r2SCAN gives the (101) surface of Sr2MnWO6 [P21/c] a surface energy per unit area of 1.15 J/m^2.